{"formula": "amorphous In-Ga-Zn oxide (In:Ga:Zn = 2:1:3)", "case": "H atom (of a hydroxyl; nearest O at 0.967 and 2.56 Å; its O has Zn at 2.05 Å (which has 4 O), Zn at 2.13 Å (4 O), In at 2.29 Å (6 O)) at interstitial H (charge -1; as a hydroxyl; nearest metals Zn at 2.5 Å, Zn at 2.6 Å, In at 2.8 Å, Ga at 3.0 Å and In at 3.2 Å)", "xc": "LAK on r2SCAN geometries", "remark": "such values missed their lab check, which had only other elements; a learned potential made the glass; it may ionize in a larger cell; metals trap two of the electrons, and in HSE06 such forms are almost never as stable as charge +1; includes a lasting rearrangement of the glass", "NQCC C_Q for ²H [MHz]": 0.303, "electric-field-gradient (EFG) asymmetry η": 0.04}
{"formula": "In2O3 with an amorphous structure", "case": "H atom (neighbours In at 1.88 Å (which has 4 O); nearest O at 2.59 and 2.74 Å) at interstitial H (charge -1; as H on metal; nearest metals In at 1.9 Å, In at 2.7 Å, In at 2.9 Å, In at 3.1 Å and In at 3.2 Å)", "xc": "r²SCAN", "remark": "such values missed their lab check, which had only other elements; a learned potential made the glass; usually not the lowest form at this charge", "NQCC C_Q for ²H [MHz]": 0.035, "electric-field-gradient (EFG) asymmetry η": 0.21}
{"formula": "amorphous In-Ga-Zn oxide (In:Ga:Zn = 1:4:1)", "case": "H atom (of a hydroxyl; nearest O at 0.997 and 1.74 Å; its O has Ga at 1.97 Å (which has 5 O), In at 2.15 Å (6 O), Zn at 2.21 Å (5 O)) at interstitial H (charge +1; as a hydroxyl; nearest metals Zn at 2.5 Å, Ga at 2.6 Å, In at 2.6 Å, Ga at 2.8 Å and Ga at 2.8 Å)", "xc": "HSE06 on r2SCAN geometries", "remark": "such values missed their lab check, which had only other elements; a learned potential made the glass; includes a lasting rearrangement of the glass", "NQCC C_Q for ²H [MHz]": 0.203, "electric-field-gradient (EFG) asymmetry η": 0.06}
{"formula": "a-Ga-Zn-O (cation ratio Ga:Zn = 1:5)", "case": "H atom (neighbours Zn at 1.64 Å (which has 2 O), Ga at 1.83 Å (4 O), Zn at 2.20 Å (3 O); nearest O at 2.35 and 2.61 Å) at an O vacancy holding one H (charge -1; as H on metal; the missing O was bonded to 1 Ga and 3 Zn; nearest metals Zn at 1.6 Å, Zn at 2.2 Å, Zn at 2.2 Å, Ga at 2.3 Å and Zn at 3.3 Å)", "xc": "LAK on r2SCAN geometries", "remark": "such values missed their lab check, which had only other elements; a learned potential made the glass; it may ionize in a larger cell; metals trap two of the electrons, and in HSE06 such forms are almost never as stable as charge +1", "NQCC C_Q for ²H [MHz]": 0.064, "electric-field-gradient (EFG) asymmetry η": 0.49}